| Compound | Symmetry | Method | R at λ = 450 nm [%] | R at λ = 550 nm [%] | R at λ = 633 nm [%] | R at λ = 650 nm [%] |
|---|---|---|---|---|---|---|
| Hf6C5O | C2/m | r²SCAN | 33 | 30 | 29 | 30 |
| Ti4Nb3Sn | P4/mmm | r²SCAN | 49 | 54 | 58 | 59 |
| Au5Hf3 | P4/mmm | r²SCAN | 47 | 45 | 48 | 49 |
| GaRh2Mg3Y3 | P-62m | r²SCAN | 59 | 59 | 58 | 59 |
| TiV2 | I4/mmm | r²SCAN | 48 | 51 | 50 | 50 |
| Ru2RhPt6 | C2/m | r²SCAN | 74 | 77 | 80 | 80 |
| WC-type CrC | - | r²SCAN | 58 | 59 | 59 | 58 |
| CaYNi2Si4 | Amm2 | r²SCAN | 42 | 43 | 42 | 41 |
| Au3Mg5 | I4/mcm | r²SCAN | 79 | 82 | 83 | 84 |
| TiIn3Y3Se8 | R-3m | r2SCAN+rVV10 | 32 | 27 | 25 | 25 |
| AgCu2RhSc4 | R-3m | r²SCAN | 31 | 36 | 52 | 54 |
| Au5AgSr6 | Cmmm | r²SCAN | 29 | 40 | 44 | 48 |